Calculated properties

- MoGaAl4 in Cmc21: r2SCAN meta-GGA resistivity–mean free path product along the worst axis 23.7 ×10⁻¹⁶ Ω m²
- thallium cadmium nickel fluoride (Tl2CdNiF6) in Fm-3m, No. 225: r2SCAN+U Tl-site Vzz -0.005 ×10²¹ V/m², EFG asymmetry (Tl) 0.00, Cd-site Vzz 0.016 ×10²¹ V/m², EFG asymmetry (Cd) 0.00, Ni-site Vzz 0.00 ×10²¹ V/m², F-site Vzz 8.84 ×10²¹ V/m²
- potassium sodium magnesium fluoride (K4NaMg3F12) in Im-3m, No. 229: r2SCAN meta-GGA net magnetization 0.05 μ_B/atom
- MoNb2Se4S2 in R3m, No. 160: HSE06 hybrid DFT max. abs. magnetic moment per Nb atom (within atomic spheres) 0.55 Bohr magnetons